DFT results

formula	space group	system	method	density of electronic states g(E) within roughly 0.2 eV on either side of the Fermi level [states/eV per atom]	E_strained − E_unstrained [meV atom⁻¹]	mean in-plane normal stress in the tension-positive convention [GPa]
trigonal CoNi2Si6	P-3m1	+0.75% biaxial strain in the (0001) plane	PBE	0.206	1.543	2.505